Simulation summary

chd adsorbed on Si-terminated tetragonal MoSi2(112), chd: 1,3-cyclohexadiene by rev-vdW-DF2 -> zero-point energy change on adsorption 0.05 eV, net Bader charge on the adsorbate -1.06 e, work function change on adsorption (one adsorbate per 1.24 nm²) -0.38 eV, highest harmonic wavenumber of the adsorbate 3077 cm-1
adsorption system AlH₃(N(CH₃)₃) on iridium (111) by rev-vdW-DF2 -> zero-point energy change on adsorption 0.06 eV, net Bader charge on the adsorbate 1.43 e, work function change on adsorption (one adsorbate per 1.03 nm²) -2.84 eV, highest harmonic wavenumber of the adsorbate 3044 cm-1
c-CH₂CH₂CH₂CH₂CH₂CH₂CHCH/Rh(211) by rev-vdW-DF2 -> zero-point energy change on adsorption -0.02 eV, net Bader charge on the adsorbate -0.02 e, work function change on adsorption (one adsorbate per 1.07 nm²) -0.86 eV, highest harmonic wavenumber of the adsorbate 3002 cm-1
SiCl3CH3 adsorbed on Si-terminated MnP-type RhSi(011) (axes b < a < c) by rev-vdW-DF2 -> zero-point energy change on adsorption 0.01 eV, net Bader charge on the adsorbate -0.03 e, work function change on adsorption (one adsorbate per 1.58 nm²) -0.10 eV, highest harmonic wavenumber of the adsorbate 3034 cm-1
Al/Sc-terminated Al₃Sc(111) with adsorbed cyclo-C(CH₂)CHCHCHCH by rev-vdW-DF2 -> zero-point energy change on adsorption 0.03 eV, net Bader charge on the adsorbate -1.20 e, work function change on adsorption (one adsorbate per 1.16 nm²) -0.30 eV, highest harmonic wavenumber of the adsorbate 3131 cm-1
adsorbed SiHCl₃ on Ni/Si-terminated NiSi(111) by rev-vdW-DF2 -> zero-point energy change on adsorption 0.01 eV, net Bader charge on the adsorbate -0.05 e, work function change on adsorption (one adsorbate per 1.16 nm²) -0.03 eV, highest harmonic wavenumber of the adsorbate 2210 cm-1
Mo(C₆H₆)₂/Mo(110) adsorption system by rev-vdW-DF2 -> zero-point energy change on adsorption -0.14 eV, net Bader charge on the adsorbate -0.61 e, work function change on adsorption (one adsorbate per 1.75 nm²) -0.90 eV, highest harmonic wavenumber of the adsorbate 3099 cm-1
SiCl₃I adspecies on the Si-terminated (011) surface of IrSi (cell axes b < a < c) by rev-vdW-DF2 -> zero-point energy change on adsorption 0.01 eV, net Bader charge on the adsorbate 0.04 e, work function change on adsorption (one adsorbate per 1.57 nm²) -0.23 eV, highest harmonic wavenumber of the adsorbate 572 cm-1